Calculated properties

Formula, Space group, System, Method, Result
SnSi5C6, Cm, -0.75% uniaxial strain along [001], PBE, lattice constant a 16.56 Å; lattice constant b 3.168 Å; lattice constant c 5.171 Å; density 4.056 g/cm³; mean distance to the nearest neighbour 1.905 Å; shortest distance from C to its first shell of neighbours 1.834 Å
monoclinic Co4Fe3Mn, #8, +0.8% biaxial strain in the (001) plane, PBEsol, lattice constant a 4.886 Å; lattice constant b 7.957 Å; lattice constant c 4.829 Å; density 8.611 g/cm³; mean distance to the nearest neighbour 2.404 Å; shortest distance from Fe to its first shell of neighbours 2.405 Å